O-deficient site (V_O) with added H close to the a-La2O3/a-SiO2 interface, at a depth of 0.5 Å in amorphous La2O3 from interface 1 | r²SCAN (remark: one site in one model; includes a wider rearrangement of the stack; not checked against measurements) | binding energy (positive if bound) relative to interstitial H 3.5 Å into the amorphous SiO2 (Fermi level at the CBM of amorphous La2O3) 0.61 eV